Computed values

optB86b-vdW run on LiORb [P4/nmm] finished: E_f = -1.52 eV atom⁻¹